Calculated properties

Crystal  System  Method  Remark  Result
Ru(0001) with O adatoms occupying 25% of the hcp hollow sites in a (2×2) array  reaction H2 → H* + H* (with one H going to the surface's O), 1.01 nm² cell  rev-vdW-DF2//r2SCAN+rVV10  r2SCAN+rVV10 missed its lab check on barriers  surface reaction barrier starting from the adsorbed state 1.19 eV; ETS relative to the separated reactants 0.65 eV
H-terminated Si(110) (one H per surface Si atom)  etch step (*Si)(*SiH)2SiH + MeOH(g) → (*Si)(*SiH)2Si(OCH3) + H2(g) (MeOH replacing H), 1.25 nm² cell  r2SCAN+rVV10  this method missed its lab check on barriers  E_act (adsorbed reactants → TS) 1.53 eV; TS energy relative to isolated reactants 1.31 eV; transition-state energy relative to the adsorbed products 2.04 eV; effective activation energy Ea,eff (largest rise from any state to any subsequent state, desorption included) 1.53 eV